crystal  symmetry  case  theory  result
Li5Ag4AuSc6In4O20 (010) surface  No. 12  -  r2SCAN  surface formation energy 1.3 J/m^2
Rb4NaLi3O4  No. 8  -  HSE06  calculated energy band gap 3.7 eV
Sc2ZrGa  No. 164  -  r2SCAN  crystallographic density Dx 4.95 g cm⁻³; decomposition energy ΔEd (compound minus competing phases) 39 meV per atom; cohesive energy per atom 4.52 eV/atom; density of states at the Fermi level 0.81 per eV per atom
CoNi7Si8 (-111) surface  No. 2  -  the study of adsorption in HSE06 (starting from r2SCAN's structures)  energy of oxygen adsorption with the Heyd–Scuseria–Ernzerhof (HSE06) functional -1.52 eV
lithium pyrosilicate (Li6Si2O7)  No. 148  -  r2SCAN  total magnetic moment per atom 0.0 Bohr magnetons per atom
BaAl4  I4/mmm  (110) surface  r2SCAN  electron work function 3.5 eV
Ti3SnN2  No. 194  -  r2SCAN  cell volume per atom 13 Å³ per atom
Pd3S8  R-3  -  r2SCAN+rVV10  elongation of the Wulff shape 1; equilibrium morphology flatness 1.02; weighted surface energy γ̄ (Wulff shape) 0.50 J/m^2; energy of formation of a 5 nm nanocrystal -0.167 eV/atom